GaPt6Mg5 (#71) | r2SCAN | Pt 5d projected DOS at the Fermi level (states/eV per Pt atom): 0.11 | Ga 4s projected DOS at the Fermi level (states/eV per Ga atom): 0.083 | Ga 4p projected DOS at the Fermi level (states/eV per Ga atom): 0.30
Y4InSnN2 (P-6m2) | r2SCAN | Y 4d projected DOS at the Fermi level (states/eV per Y atom): 0.66 | In 5s projected DOS at the Fermi level (states/eV per In atom): 0.036 | In 5p projected DOS at the Fermi level (states/eV per In atom): 0.37 | Sn 5s projected DOS at the Fermi level (states/eV per Sn atom): 0.015 | Sn 5p projected DOS at the Fermi level (states/eV per Sn atom): 0.19 | N 2p projected DOS at the Fermi level (states/eV per N atom): 0.034
IrCoV6 (#200) | r2SCAN | V 3d projected DOS at the Fermi level (states/eV per V atom): 0.56 | Co 3d projected DOS at the Fermi level (states/eV per Co atom): 0.63 | Ir 5d projected DOS at the Fermi level (states/eV per Ir atom): 0.13
TiGa2Al (I-4m2) | r2SCAN | Ti 3d projected DOS at the Fermi level (states/eV per Ti atom): 0.89 | Ga 4s projected DOS at the Fermi level (states/eV per Ga atom): 0.020 | Ga 4p projected DOS at the Fermi level (states/eV per Ga atom): 0.13 | Al 3p projected DOS at the Fermi level (states/eV per Al atom): 0.12